Calculated properties

methylated amorphous SiO2 (a model of SiOCH), with 2.8 Si-CH3 and 1.4 OH per nm², reaction Ru(dmbd)(CO)3 → Ru(dmbd)(CO)2* + CO (Ru(dmbd)(CO)3 = tricarbonyl(2,3-dimethylbutadiene)ruthenium), 1.45 nm² cell
functional: r2SCAN+rVV10
remark: one patch of a glass that a learned potential made; the slab may have a lower form
length of the new Ru-O bond in the product: 2.35 Å

amorphous TiO₂ surface with an OH density of 4.1 nm⁻², reaction RuCpEt(CO)2 → Ru(C5H5)Et(CO)* + CO (RuCpEt(CO)2 = dicarbonyl(cyclopentadienyl)(ethyl)ruthenium), 1.46 nm² cell
functional: r2SCAN+rVV10
remark: one patch of a glass that a learned potential made
length of the new Ru-O bond in the product: 2.18 Å